At the r²SCAN+D3(BJ) level, an ultrathin sheet of α-SnO (3 monolayers) shows a theoretical direct gap Eg,dir of 2.191 eV. Experimentally, bulk SnO (P4/nmm) has a smallest direct gap of 2.27 eV.
At the PET-OMAD-S+D3(BJ) (machine-learned potential) level, trigonal ZrAsBr (P3m1, no. 156) shows a lowest zone-centre optic mode frequency (negative when imaginary) of 111.5 cm^-1.
At the PBE level, the (110) surface of beta-CoGa (t_film = 8.1 Å) shows an E_vac − EF of 4.83 eV.
According to PBEsol, an ultrathin sheet of HfSSe has an E_vac − E_VBM of 5.71 eV.
At the vdW-DF-cx level, the (001) surface of tetragonal Cs2CdF4 (I4/mmm, no. 139) (t_film = 14.9 Å) shows an electron affinity χ of 1.75 eV.
At the PET-OMat-S (machine-learned potential) level, the (11-20) surface of InBNP (R3m) (8.5 Å film) shows a γ_surf of 0.91 J m-2.
At the vdW-DF2 level, As_Se (next to 1 Nb and 2 W) in orthorhombic NbWSe4 (Pmma, no. 51) (1 of 16 replaced) shows a D(E) averaged from about 0.4 eV below to about 0.4 eV above EF of 0.521 states/eV per atom.
At the PBEsol level, the (100) surface of orthorhombic Si5CGe4 (Imm2, no. 44) (t_film = 3.7 Å) shows an E_vac − E_VBM of 5.06 eV.
At the LDA level, an ultrathin sheet of monoclinic ordered Sb2S1.5Te1.5 (Cm, no. 8) (layer count 1) shows an electron band mass of 0.14 mₑ.
At the PBEsol level, Ba2LaTaO6 (C2/m) (remark: doubtful: it includes the strain energy of another functional's geometry) shows an E_f of -3.30 eV/atom.
At the PBE level, C_N (next to 1 Ga) in hexagonal ordered Sr3Al0.5Ga0.5N3 (P-6, no. 174) (1 of 12 replaced) shows a theoretical gap between the highest occupied and lowest unoccupied levels of 0.000 eV.
According to PBE, Ge_B in calcite-type ScBO3 (1 of 6 replaced) has a total magnetic moment per cell of 1 Bohr magnetons.
According to PET-OMat-S+D3(BJ) (machine-learned potential), Se_Br^{0} in orthorhombic SbSeBr (Pnma, no. 62) (pure-element reservoirs, 24-atom supercell) has a formation energy of 1.57 eV.
At the LDA level, the (11-20) surface of rhombohedral ordered Ge0.5Sn0.5S0.5Se0.5 (R3m, no. 160) (t_film = 8.0 Å) shows an electron affinity χ of 4.11 eV.
According to PBEsol+D3, Mg2CdS3 (Cmc21) has a theoretical band-gap energy of 2.68 eV.
At the r²SCAN level, Al5GaNP2As3 (Cm) shows a harmonic mean of the directional hole effective masses of 0.307 mₑ and an energy of mixing ΔE_mix (reference states: Ga6NP2As3 and Al6NP2As3, both in space group Cm) of 24.12 meV per atom.
At the MACE-MPA-0 (machine-learned potential) level, the (001) surface of rock-salt ScSb (t_film = 8.8 Å) shows a γ_surf of 0.55 J m-2.
At the r²SCAN level, Sb_Te (next to 3 Cd and 1 Mg) in trigonal ordered Mg0.5Cd0.5Te (P3m1, no. 156) (1 of 18 replaced) shows an a-axis length of 4.588 Å, a c of 7.568 Å, an average distance from the impurity site to the 4 nearest atoms of 2.794 Å and a change in average atomic volume of -0.061 %.
At the BLYP level, the (100) surface of WMo4 (C2/m) (19.4 Å film) shows an E_vac − EF of 3.47 eV.
According to PBEsol, Vac_V^{0} in hexagonal TaVN2 (P-6m2, no. 187) (pure-element reservoirs, 36-atom supercell) has a formation energy of 4.64 eV.
According to PBEsol, the (010) surface of TiGeSi (Fdd2) (6.5 Å film) has an average nearest-neighbour interatomic distance of 2.591 Å, a slab thickness between the outermost nuclei of 4.542 Å and a shortest interatomic distance of 2.557 Å.
According to vdW-DF2, the (110) surface of chalcopyrite AgGaSe2 (t_film = 8.4 Å) has an E_vac − E_VBM of 5.90 eV.
At the LDA level, Hf2SnGeO8 (Immm) shows a harmonic mean of the directional hole effective masses of 1.654 mₑ.
According to r²SCAN+D3(BJ), monoclinic NbWS2Se2 (Pm, no. 6) has an a-axis length of 5.752 Å, a unit-cell edge length b of 3.320 Å, a c of 12.59 Å, a density of 6.894 g/cm^3, an average nearest-neighbour interatomic distance of 2.457 Å and a conventional unit-cell parameter β of 90.47 deg.
According to Tersoff (force field), the (001) surface of SC16 GaAs (t_film = 10.6 Å) has a γ_surf of 0.76 J m-2. In the lab, GaAs (F-43m) shows a surface energy of 0.73 J/m² (single crystal, (110) face, indentation bend fracture).
According to mBJ, Ga_Pb in tetragonal PbSi2N4 (I-42d, no. 122) (1 of 4 replaced) has a theoretical width of the largest electronic gap close to EF of 1.453 eV and a theoretical gap between the highest occupied and lowest unoccupied levels of 0.000 eV.
According to LDA, the (110) surface of Ta2NbIr (Fm-3m) (9.0 Å film) has a D(E) averaged from about 0.2 eV below to about 0.2 eV above EF of 0.799 states/eV per atom.
According to RPBE+D3, the (110) surface of β-SiC (slab thickness 4.7 Å, H-passivated) has an electron affinity χ of 2.39 eV.
According to MACE-MPA-0+D3(BJ) (machine-learned potential), V_O^{0} (site 1 of 4) in monoclinic ordered Ge0.5Si0.5O2 (P2_1, no. 4) (pure-element reservoirs, 24-atom supercell) has a formation energy of 3.85 eV.
According to WC, the (10-10) surface of wurtzite Si0.5Ge0.5 (P6_3mc, no. 186) (slab thickness 10.3 Å, H-passivated) has an electron affinity χ of 3.63 eV.
According to PBE, Cs3SF (Pm-3m) has a maximum zone-centre phonon frequency ω_max of the modelled cell of 220.3 cm^-1.
At the PBE level, H_i^{0} in tetragonal CaPbMo2O8 (I-4, no. 82) (pure-element reservoirs, 24-atom supercell) (remark: doubtful: it includes the strain energy of another functional's geometry) shows a formation energy of 1.25 eV.